Task: estimate the r2SCAN+rVV10 result for a freestanding (112)-oriented tetragonal HfO2 (P42/nmc) thin film with a thickness of 16 cation layers (indexed on a 3.6 × 3.6 × 5.2 Å cell, bare, held to its symmetry) (remark: not checked against measurements; keeps its phase only while its symmetry is held).
Answer: average metal–oxygen bond distance for surface O bonded to 3 cations 2.16 angstrom and average Bader charge of surface O_3c -1.31 e